First-principles data

| compound | space group | system | method | surface energy γ [J m-2] |
|---|---|---|---|---|
| TiSn4S6 | Cc | (110) surface | r2SCAN+rVV10 | 0.3 |